Calculated properties

Calculations on a Ga atom (bonded to 4 O; 3.75 Å from the defect) at an O vacancy (charge +2; the missing O was bonded to 1 Ga and 2 Zn; nearest metals Ga at 2.0 Å, Ga at 3.0 Å, Zn at 3.0 Å, Zn at 3.0 Å and Ga at 3.1 Å) in amorphous InGaZnO4 (cooled at 270 K/ps) with HSE06 on r²SCAN geometries (remark: such values missed their lab check; a learned potential made the glass; includes a lasting rearrangement of the glass; the sign means little, as η is near 1) yield a NQCC C_Q for Ga-71 of 14.2 MHz.